Computed values

PBEsol predicts that hexagonal ScTiSnN(10-10) surface (#186) (13.7-Å-thick slab) has a density of states within about 0.2 eV of the Fermi level of 0.704 states/eV per atom.

PBEsol gives a (100) thin film of CaZn2AlSi (approximately 12 Å in thickness, {100}-oriented in the parent tetragonal frame, barium in place of the outermost calcium) (remark: doubtful) a density of states within about 0.2 eV of the Fermi level of 0.359 states/eV per atom.

HISS gives a (11-20) thin film of iridium monoboride (IrB) (about 14 Å thick, with rhodium in place of the outermost iridium) a density of states within about 0.2 eV of the Fermi level of 0.273 states/eV per atom.

HSE12s predicts that tetragonal NbCu2 (#139) has a density of states within about 0.2 eV of the Fermi level of 0.665 states/eV per atom and a mean Fermi velocity of 6.148 10⁵ m/s.

PBEsol gives the (110) surface of Sc3Te2Se2 (C2/m) (3.7 Å film) a density of states within about 0.2 eV of the Fermi level of 0.952 states/eV per atom.

optB86b-vdW predicts that orthorhombic Sc6IrAg5(010) surface (#65) (21.4-Å-thick slab) has a density of states within about 0.2 eV of the Fermi level of 0.863 states/eV per atom.

HISS gives the (100) surface of HfNi8 (I4/mmm) (7.6 Å film) a density of states within about 0.2 eV of the Fermi level of 0.172 states/eV per atom, a spin polarisation near the Fermi level of 0.57 % and a largest spin moment on one atom of 0.875 μB.

PBEsol predicts that orthorhombic SnGe2(001) surface (#63) (hydrogen-terminated film, 10.3 Å thick) has a density of states within about 0.2 eV of the Fermi level of 0.076 states/eV per atom.

PBEsol gives tetragonal HfAsP(100) surface (#129) (14.3-Å-thick slab) a density of states within about 0.2 eV of the Fermi level of 0.344 states/eV per atom.

r2SCAN+SOC gives the (001) surface of Ti2TaGe6 (C222) (20.2 Å film) a density of states within about 0.2 eV of the Fermi level of 0.497 states/eV per atom.

HSE06 gives tetragonal Sc5In2Al(100) surface (#139) (8.9-Å-thick slab) a density of states within about 0.2 eV of the Fermi level of 0.844 states/eV per atom.

HSEsol gives trigonal MnRh3Ga2(11-20) surface (#164) (8.5-Å-thick slab) a density of states within about 0.2 eV of the Fermi level of 0.253 states/eV per atom, a spin polarisation near the Fermi level of -9.92 % and a largest spin moment on one atom of 4.379 μB.

HISS predicts that rhombohedral Zr3NbN4 (#166) has a density of states within about 0.2 eV of the Fermi level of 0.283 states/eV per atom.

r2SCAN gives a (010) film of Sc7Rh2Se2 (about 14 Å thick (on the ordered crystal's own axes), with Ir for the outermost Rh) a density of states within about 0.2 eV of the Fermi level of 0.848 states/eV per atom.

LDA gives the (110) surface of YB6 (Pm-3m) (5.8 Å film) a density of states within about 0.2 eV of the Fermi level of 0.372 states/eV per atom.

PBEsol gives tetragonal NiCu2Zn3(110) surface (#123) (7.6-Å-thick slab) a density of states within about 0.2 eV of the Fermi level of 0.433 states/eV per atom.

r2SCAN+SOC gives the (11-20) surface of Mo4GaGeC2 (P-6m2) (7.7 Å film) a density of states within about 0.2 eV of the Fermi level of 0.554 states/eV per atom.

HSE06 predicts that orthorhombic SrLa7(010) surface (#71) (11.4-Å-thick slab) has a density of states within about 0.2 eV of the Fermi level of 0.970 states/eV per atom.

PBEsol predicts that a (110) film of VO2 (about 13 Å thick, with Se for the outermost O) has a density of states within about 0.2 eV of the Fermi level of 0.463 states/eV per atom, a spin polarisation near the Fermi level of 90.19 % and a largest spin moment on one atom of 1.058 μB.

HSE06 gives Fe2CoPt (I-4m2) a density of states within about 0.2 eV of the Fermi level of 0.513 states/eV per atom, a spin polarisation near the Fermi level of -64.30 % and a largest spin moment on one atom of 3.323 μB.

PBEsol predicts that the (110) surface of YSc4 (I4/m) (15.5 Å film) has a density of states within about 0.2 eV of the Fermi level of 1.854 states/eV per atom.

r2SCAN predicts that the (001) surface of MgIn4Ga4 (I4/mmm) (9.4 Å film) (remark: doubtful) has a density of states within about 0.2 eV of the Fermi level of 0.323 states/eV per atom.

PBEsol predicts that orthorhombic Mg3WN3(001) surface (#63) (8.9-Å-thick slab) has a density of states within about 0.2 eV of the Fermi level of 0.267 states/eV per atom.

PBEsol gives the (100) facet of orthorhombic tricobalt boride (Co3B) (#62) (10.2-Å-thick slab) a density of states within about 0.2 eV of the Fermi level of 1.004 states/eV per atom, a spin polarisation near the Fermi level of -58.51 % and a largest spin moment on one atom of 1.603 μB.

HSE06 predicts that a (100) thin film of Pd2In3 (thickness ≈ 11 Å) (remark: doubtful) has a density of states within about 0.2 eV of the Fermi level of 0.352 states/eV per atom.

r2SCAN gives hexagonal LaIrZn(11-20) surface (#187) (8.6-Å-thick slab) a density of states within about 0.2 eV of the Fermi level of 0.444 states/eV per atom.

vdW-DF-C09 gives monoclinic Pd4AuIn(100) surface (#12) (16.8-Å-thick slab) (remark: doubtful) a density of states within about 0.2 eV of the Fermi level of 0.488 states/eV per atom.

r2SCAN gives orthorhombic ordered Ta0.5Nb0.5Mo(010) surface (#35) (6.9-Å-thick slab) a density of states within about 0.2 eV of the Fermi level of 0.943 states/eV per atom.

LDA predicts that hexagonal FeCo5 (#189) has a density of states within about 0.2 eV of the Fermi level of 1.292 states/eV per atom, a spin polarisation near the Fermi level of -23.63 % and a largest spin moment on one atom of 2.358 μB.

PBEsol+U predicts that trigonal Ag2CrO2(10-10) surface (#164) (7.6-Å-thick slab) has a density of states within about 0.2 eV of the Fermi level of 0.260 states/eV per atom, a spin polarisation near the Fermi level of 56.87 % and a largest spin moment on one atom of 2.934 μB.

HSE06 gives a (100) thin film of BaZn2Sb2 (thickness ≈ 13 Å, indices referred to the ordered cell, Cu substituted for the outermost Zn) (remark: doubtful) a density of states within about 0.2 eV of the Fermi level of 0.183 states/eV per atom.

r2SCAN gives tetragonal Ag2In2Sn(101) surface (#127) (9.1-Å-thick slab) (remark: doubtful) a density of states within about 0.2 eV of the Fermi level of 0.360 states/eV per atom.